Calculated properties

monoclinic hafnium dioxide, Sn_Hf-W_Hf complex, charge +1, spin 1/2, about C1 symmetry, nucleus: Hf with 7 O at 2.03 to 2.24 Å, 3.29 Å from the atom with the most spin by r2SCAN on HSE06 geometries (remark: hardly checked against measurements for such a metal; the isotropic part lacks core polarization) => isotropic ¹⁷⁷Hf hyperfine coupling a 6.00 MHz, axial ¹⁷⁷Hf hyperfine coupling b (A∥ = a + 2b) 0.33 MHz